Simulation summary

crystal & symmetry & system & method & remark & result \\
\hline
tetragonal K₅Sb₃Sr₂ & I4/mmm & - & PBE+D4 & - & direction-averaged hole mass mh (harmonic mean) 0.496 mₑ \\
orthorhombic SSeW & Imm2 & two-dimensional crystal, layer count 2 & PBE+D3(BJ) & - & direction-averaged hole mass mh (harmonic mean) 1.044 mₑ \\
rhombohedral Se₂Te₃Zn₅ & R3m & - & WC & - & direction-averaged hole mass mh (harmonic mean) 0.197 mₑ \\
monoclinic MoS₃SeW & Cm & two-dimensional crystal, 1L nanosheet & r2SCAN+D3(BJ) & doubtful & direction-averaged hole mass mh (harmonic mean) 0.489 mₑ \\
monoclinic AlAs₃GaIn₄P₃ & Cm & - & r²SCAN & - & direction-averaged hole mass mh (harmonic mean) 0.157 mₑ; ΔE_mix vs. Cm In₄Ga₂P₃As₃ and Cm In₄Al₂P₃As₃ 0.278 meV atom⁻¹ \\
orthorhombic O₄SeTeY₄ & Cmmm & - & PBE & - & direction-averaged hole mass mh (harmonic mean) 0.556 mₑ; Hill shear modulus 33.95 GPa; Hill-averaged Young's modulus 89.41 GPa; maximum phonon frequency at Γ (simulation cell) 590.9 cm^-1; Poisson's ratio (Voigt–Reuss–Hill average) 0.317; longitudinal sound speed in the polycrystalline material 4.769 km/s \\
O₃PbSe & - & two-dimensional crystal & PBE & - & direction-averaged hole mass mh (harmonic mean) 2.593 mₑ \\
spinel Hf₃N₄ & - & - & vdW-DF-C09 & - & direction-averaged hole mass mh (harmonic mean) 0.624 mₑ \\
orthorhombic OPb & Pmn2₁ & - & r2SCAN+D3(BJ) & - & direction-averaged hole mass mh (harmonic mean) 3.003 mₑ \\
monoclinic AlGaN₆Sc₄ & C2/m & - & LDA & - & direction-averaged hole mass mh (harmonic mean) 0.433 mₑ \\
rhombohedral InO₄ScZn & R3m & - & PBE & - & direction-averaged hole mass mh (harmonic mean) 0.844 mₑ \\
monoclinic Se₃TeW₂ & P2₁/m & - & optB86b-vdW & - & direction-averaged hole mass mh (harmonic mean) 1.002 mₑ \\
monoclinic Al₂As₃Ga₄P₂Sb & Cm & - & SCAN & - & direction-averaged hole mass mh (harmonic mean) 0.213 mₑ \\
alpha-Bi₂Se₃ & - & two-dimensional crystal, layer count 2 & PBE+D3(BJ) & - & direction-averaged hole mass mh (harmonic mean) 0.423 mₑ \\
CuI & P3m1 & sheet, 1 layer & r²SCAN & - & direction-averaged hole mass mh (harmonic mean) 0.591 mₑ \\
hexagonal Ga₂SeTe & P6₃mc & two-dimensional crystal, layer count 2 & GLLB-SC & - & direction-averaged hole mass mh (harmonic mean) 0.210 mₑ \\
ZnCdC2O6 & R-3 & - & PBEsol+D3(BJ) & - & direction-averaged hole mass mh (harmonic mean) 1.696 mₑ; ΔE_mix vs. R3̄c CdCO₃ and R3̄c ZnCO₃ -0.153 meV atom⁻¹ \\
rhombohedral FeLa₂O₆Sc & R3̄ & - & PBE+U & not the ground state & direction-averaged hole mass mh (harmonic mean) 1.051 mₑ; max. atomic spin moment ms 4.104 μ_B \\
MoS₂Te₂W & - & two-dimensional crystal & PBE & - & direction-averaged hole mass mh (harmonic mean) 4.384 mₑ \\
orthorhombic MoSe₃TeW & Pmn2₁ & - & optB88-vdW & - & direction-averaged hole mass mh (harmonic mean) 1.015 mₑ \\
rhombohedral Al₂BGaInP₅ & R3m & - & r2SCAN+rVV10 & - & direction-averaged hole mass mh (harmonic mean) 0.343 mₑ \\
rhombohedral Hf₂MgO₆Zn & R3 & - & PW91 & - & direction-averaged hole mass mh (harmonic mean) 1.582 mₑ \\
triclinic Ga₄S₃Se₃ & P1 & - & GLLB-SC & doubtful & direction-averaged hole mass mh (harmonic mean) 0.519 mₑ \\
monoclinic Al₂N₅Sc₃ & C2/m & - & PBE & - & direction-averaged hole mass mh (harmonic mean) 0.426 mₑ \\
trigonal Ge₂SeSnTe₂ & P3m1 & - & LDA & doubtful: the gap is so narrow that the bands may be inverted & direction-averaged hole mass mh (harmonic mean) 1.161 mₑ \\
Al₃In₃Se₄Te₂ & - & two-dimensional crystal & PBEsol & - & direction-averaged hole mass mh (harmonic mean) 0.259 mₑ \\
hexagonal Ge₃O₉Sb₂ & P6₃/m & two-dimensional crystal, layer count 2 & r2SCAN+D3(BJ) & - & direction-averaged hole mass mh (harmonic mean) 1.959 mₑ \\
monoclinic O₄ScTa & C2/m & - & PBE & doubtful & direction-averaged hole mass mh (harmonic mean) 6.830 mₑ \\
rhombohedral Cl₆ScY & R3 & - & PBE+D3(BJ) & - & direction-averaged hole mass mh (harmonic mean) 1.395 mₑ; Hill shear modulus 7.26 GPa; Hill-averaged Young's modulus 18.76 GPa; elastic stiffness c11 35.04 GPa; elastic stiffness c12 18.31 GPa \\
rhombohedral Al₄AsP₃ & R3m & - & r²SCAN & - & direction-averaged hole mass mh (harmonic mean) 0.365 mₑ \\
CaSeO3 & Pnma & - & PBE & - & direction-averaged hole mass mh (harmonic mean) 1.832 mₑ \\
monoclinic AlIn₃N₆Sc₂ & Cm & - & rev-vdW-DF2 & doubtful & direction-averaged hole mass mh (harmonic mean) 1.018 mₑ \\